At the scalar-relativistic r²SCAN level, a pair of neutral O and Zn atoms in vacuum (lowest electronic state found, positive if the Zn end is positive) shows a dipole moment at a separation of 0.4 Å of -0.62 D, a dipole moment at a separation of 0.45 Å of -1.02 D, a dipole moment at a separation of 0.5 Å of -1.30 D, a dipole moment at a separation of 0.6 Å of -1.62 D, a dipole moment at a separation of 0.7 Å of -1.61 D and a dipole moment at a separation of 0.8 Å of -1.13 D.
According to LAK with a full core hole on r²SCAN geometries, an O atom (neighbours Ga at 1.92 Å (which has 4 O), In at 2.19 Å (5 O), In at 2.23 Å (5 O), Zn at 2.23 Å (4 O); 3.85 Å from the defect) at an O vacancy (charge 0; the missing O was bonded to 2 Ga and 1 Zn; nearest metals Ga at 2.1 Å, Ga at 2.4 Å, Zn at 2.6 Å, In at 3.6 Å and In at 3.6 Å) in low-density a-InGaZnO4 model with ρ = 4.75 g·cm⁻³ (remark: such values missed their lab check; a learned potential made the glass) has an O K-edge absorption onset shift relative to the same atom without the defect of 0.06 eV and a centre-of-gravity shift of the O K-edge absorption spectrum with respect to the same atom in the defect-free cell of -0.02 eV.
According to RPBE, interstitial H in PtSi [Pnma] (remark: not checked against measurements; the crystal distorts easily, so it may depend on the cell; may depend on the cell's size) has a formation energy above that of the most favorable H site, at the Pt-rich extreme where the formation energy of a native defect falls to zero of 1.12 eV, a formation energy above that of the most favorable H site, at the Si-rich extreme where the formation energy of a native defect falls to zero of 0.85 eV and a formation energy above that of the most favorable H site, for chemical potentials at the middle of their allowed range of 0.83 eV.
According to RPBE//rev-vdW-DF2, the surface reaction NH2_ads → NH_ads + H_ads on single-crystal Rh(111) has an energy barrier for the surface reaction from the adsorbed initial state of 1.01 eV.
According to ωB97X-D3(BJ), the transition state of the gas-phase reaction MoF6 + cyclo[NHSiH2NHSiH2] → Mo(cyclo[NSiH2NHSiH2])F5 + HF (singlet path; second reactant: a molecular model of a silazane ring of two Si; surface modeled: silicon nitride) has a magnitude of the imaginary vibrational frequency of 369 cm⁻¹ and a sum of Hirshfeld charges on the atoms of the first reactant of -0.08 e.
At the RPBE//rev-vdW-DF2 level, the reaction C2* → 2 C* on Si-terminated IrSi(011) (axes b < a < c) (remark: a lower path, on which other bonds change too, may exist) shows an energy barrier for the surface reaction from the adsorbed initial state of 2.39 eV.
At the ωB97M-V/SMD//B3LYP-D4 level, the second transition state for Y–O bond cleavage by aqueous F⁻ in the Y2O3 cluster model Y(OH)F(H2O)-OY(OH)2(H2O) (3 further explicit waters, etchant at 1 mol/L, a path on which the metal first binds the new group; at this point: Y-O breaks) shows a bond order (Wiberg) of the Y–O linkage to the departing fragment of 0.07, an IAO partial charge of the central Y of 1.54 e and a net atomic charge of the leaving O from IAO population analysis of -0.89 e.
At the GGA-PBEsol level, Hf-substituted perovskite SrTiO3 (1 Hf on Ti sites per 4 formula units) ((001) film at +1% biaxial strain, space group P1, pseudocubic axes a ≤ b, single domain at 0 K and fixed strain) (remark: the same calculation in r2SCAN+rVV10 missed its lab check; for one orientation of the dopants; seems to include a switch that may be irreversible; the cell is polar, so this may be a frozen ferroelectric's response; r2SCAN+rVV10 missed a lab check of how strain shifts anatase's soft mode; omits the quantum motion that keeps real SrTiO3 non-polar) shows an induced OOP polarization at 1 MV/cm (dielectrically softer sense) of 27.55 μC/cm² and an energy-storage density W at 1 MV/cm normal to the film in the softer sense of 10.81 J/cm³.
At the r²SCAN-D4/SMD//B3LYP-D4 level, HF2⁻-induced splitting of Si(OH)2F-OSi(OH)3 (SiO2 model cluster) at its Si–O bond under aqueous conditions (3 further explicit waters, etchant at 1 mol/L, associative path) (remark: this method missed its lab check) shows an activation free energy at 25 °C (largest rise from the reactants or any earlier minimum) of 46.5 kJ/mol and a log₁₀(k_TST/s⁻¹) per bond (25 °C, [etchant] = 1 M) of 4.6.
At the r²SCAN on rescaled PBEsol geometries level, an unsupported 0.9-nm-thick nanosheet with (111) faces, made of platinum [Fm-3m, no. 225] (4 atomic layers, 300 K, current along [10-1]) (remark: not checked against measurements) shows a ballistic electrical conductance per unit transverse length of 21.8 G₀/nm, a ballistic conductance normalised to cross-sectional area of 1.86 ×10¹⁵ S/m², a ballistic conductance per area normalized to the bulk value of 0.913 and a relative conductivity σ/σ_bulk (constant-τ approximation, same τ for both) of 0.776.
At the GGA-PBEsol level, Pca2₁ HfO2 with 3.12% Ca on cation sites, compensated by vacancies on 1.56% of O sites ((111) film at +3% biaxial strain, one quasi-random Hf31CaO63 cell, uniform polarization reversal through the tetragonal structure) (remark: the same calculation in r2SCAN+rVV10 missed its lab check; the tetragonal structure is no minimum here, so the path may pass by others; real films switch at far lower fields) shows an intrinsic coercive field for forward switching, from the steepest slope of the energy path of 7.8 MV/cm and an ideal coercive field from the steepest point of the switching energy profile, backward of 12.1 MV/cm.
At the RPBE ΔSCF on r²SCAN+rVV10 geometries level, a C atom (bonded to 2 O, and to 2 Mo of the surface) of intact adsorbed CO2 on pristine molybdenum (110) substrate (coverage 0.89 per nm²) (remark: not checked against measurements; at best metastable, as a reacted form is lower) shows a ΔBE(C 1s) vs. C bonded to 2 O in gas-phase CO2, after adding the work function Φ of the adsorbate-free surface of -7.17 eV.